Calculated properties

When Cr2Pd2AgAu3 in Fmmm is calculated with PBEsol, the volume is 15.6 Å³/atom. When ZnCdO2 in #156 (+0.5% uniaxial strain along [1-100]) is calculated with r²SCAN, the volume is 14.1 Å³/atom.